formula	functional	remark	0 K thermochemical threshold energy [eV]
dissociative attachment process e + NbFCl<sub>3</sub> → F⁻ + NbCl<sub>3</sub> in the gas phase	PBE0-D3(BJ)//ωB97X-D3(BJ)	not checked against measurements	2.26
the gas-phase dissociative electron attachment e⁻ + HfH(NMe2) → HfH⁻ + NMe2	PBE0-D3(BJ)//ωB97X-D3(BJ)	not checked against measurements; the spin-orbit correction may lower a closed shell slightly too much	3.62
gas-phase DI process e⁻ + GeH<sub>3</sub> → GeH<sub>2</sub>⁺ (weakly associated fragments) + H + 2e⁻	B2GP-PLYP-D3(BJ)//ωB97X-D3(BJ)	not checked against measurements	11.15
dissociative attachment process e + SeF<sub>2</sub> → F⁻ + SeF in the gas phase	PBE0-D3(BJ)//ωB97X-D3(BJ)	not checked against measurements	0.25
gas-phase dissociative ionization e⁻ + Hf(NMe2)(OMe) → Hf(NMe2)⁺ + OCH3 + 2 e⁻	r2SCAN-D4//ωB97X-D3(BJ)	not checked against measurements	10.73
dissociative attachment process e + BH<sub>2</sub>Br → H⁻ + BHBr in the gas phase	r2SCAN-D4//ωB97X-D3(BJ)	not checked against measurements	3.53
gas-phase dissociative ionization e⁻ + ScCl2(OMe) → ScCl(OMe) + Cl⁺ + 2 e⁻	PBE0-D3(BJ)//ωB97X-D3(BJ)	not checked against measurements	18.16
dissociative attachment process e + CH<sub>3</sub>Br → Br⁻ + CH<sub>3</sub> in the gas phase	r2SCAN-D4//ωB97X-D3(BJ)	not checked against measurements	-0.51
gas-phase dissociative ionization e⁻ + Hf(OEt) → Hf⁺ + OEt + 2 e⁻	CCSD(T)//ωB97X-D3(BJ)	not checked against measurements; an atom's spin-orbit lowering may be too small; a structure keeps a stray imaginary mode	11.77
the gas-phase dissociative electron attachment e⁻ + BMe2(NHMe) → BMe(NHMe) + CH3⁻	CCSD(T)//ωB97X-D3(BJ)	not checked against measurements	4.31
the gas-phase dissociative electron attachment e⁻ + WH2Cl4 → WHCl4 + H⁻	r2SCAN-D4//ωB97X-D3(BJ)	not checked against measurements	1.37
gas-phase dissociative electron attachment e⁻ + MgCp(SH) → MgCp + SH⁻	CCSD(T)//ωB97X-D3(BJ)	not checked against measurements	1.40